Computed values

ScPt2Zn (space group Pmmn) by r2SCAN => optical absorption per unit volume of a small spherical particle in water between 400 and 700 nm 18 μm²/μm³, optical absorption per unit volume of a small spherical particle in water between 700 and 1350 nm 4.4 μm²/μm³
Ca3Zn2P4 (space group C2/m) by r2SCAN => optical absorption per unit volume of a small spherical particle in water between 400 and 700 nm 3.7 μm²/μm³, optical absorption per unit volume of a small spherical particle in water between 700 and 1350 nm 0.70 μm²/μm³